- Ti3TeSe6 (P-3m1): r2SCAN+rVV10 density of states at the Fermi energy 0.30 per eV per atom
- La6S5 (C2/m): r2SCAN+rVV10 density of states at the Fermi energy 0.57 per eV per atom
- La2IrPdAg (P4/nmm): DFT-r2SCAN density of states at the Fermi energy 0.33 per eV per atom
- VMn2Ir (Fm-3m): DFT-r2SCAN density of states at the Fermi energy 0.52 per eV per atom
- Hf6NiRh5 (Immm): DFT-r2SCAN density of states at the Fermi energy 0.63 per eV per atom
- Sc4MgRuGa2 (R-3m): DFT-r2SCAN density of states at the Fermi energy 0.45 per eV per atom
- Mn3Ni4Zn (R-3m): DFT-r2SCAN density of states at the Fermi energy 0.35 per eV per atom
- Ca2PdAl3 (R-3m): DFT-r2SCAN density of states at the Fermi energy 0.47 per eV per atom
- Co2In2Ga (Immm): DFT-r2SCAN density of states at the Fermi energy 0.34 per eV per atom
- CuNiMnSe4 (Imma): DFT-r2SCAN density of states at the Fermi energy 0.41 per eV per atom
- Sc8MnAl2 (Immm): DFT-r2SCAN density of states at the Fermi energy 0.77 per eV per atom
- La3PtBi (Cmcm): r2SCAN+rVV10 density of states at the Fermi energy 0.89 per eV per atom
- Zr3TiIn2 (Cmmm): DFT-r2SCAN density of states at the Fermi energy 0.76 per eV per atom
- CaCd2 (P6_3/mmc): DFT-r2SCAN density of states at the Fermi energy 0.42 per eV per atom
- Hf5ZrFe6 (Cmmm): DFT-r2SCAN density of states at the Fermi energy 0.33 per eV per atom
- Sr3PtBi3 (C2/m): r2SCAN+rVV10 density of states at the Fermi energy 0.41 per eV per atom
- Hf2RhPt5 (Pbam): DFT-r2SCAN density of states at the Fermi energy 0.44 per eV per atom
- Ni6Cu5As (Immm): DFT-r2SCAN density of states at the Fermi energy 0.44 per eV per atom
- Nb2BS (P63/mmc): DFT-r2SCAN density of states at the Fermi energy 0.32 per eV per atom
- Sr3MgAl (Cmcm): DFT-r2SCAN density of states at the Fermi energy 0.69 per eV per atom
- Ba2Rh5Sn4 (Fmmm): DFT-r2SCAN density of states at the Fermi energy 0.51 per eV per atom
- Nb4VSn2 (R-3m): DFT-r2SCAN density of states at the Fermi energy 0.55 per eV per atom
- NpGa3 (Pm-3m): DFT-r2SCAN density of states at the Fermi energy 0.49 per eV per atom
- La2Pt4ZnAs3 (P-4m2): DFT-r2SCAN density of states at the Fermi energy 0.44 per eV per atom
- NbW2Mo3 (Imma): DFT-r2SCAN density of states at the Fermi energy 0.43 per eV per atom
- BaCu4O4 (P4/nbm): r2SCAN+U density of states at the Fermi energy 0.34 per eV per atom
- MnFeNi6 (P4/mmm): DFT-r2SCAN density of states at the Fermi energy 0.43 per eV per atom
- trigonal Bi2Ge2Te5: r2SCAN+rVV10 density of states at the Fermi energy 0.060 per eV per atom
- LaSc2Pd4Al (R-3m): DFT-r2SCAN density of states at the Fermi energy 0.61 per eV per atom
- Sr2Ga3Sn (Fmmm): DFT-r2SCAN density of states at the Fermi energy 0.23 per eV per atom
- Ti2Pt2InAl (P-6m2): DFT-r2SCAN density of states at the Fermi energy 0.54 per eV per atom
- Ti5VZn4 (P4/mmm): DFT-r2SCAN density of states at the Fermi energy 0.42 per eV per atom